crystal & system & functional & remark & solute segregation energy, referenced to a substitutional site in bulk Au (negative values favour segregation) [eV] \\
\hline
lead at the Σ5 (310)[001] symmetric tilt grain boundary in fcc gold & most compressed Au substitutional site, solute coverage 1/0.54 nm⁻² & r²SCAN & this method missed its lab check & -0.03 \\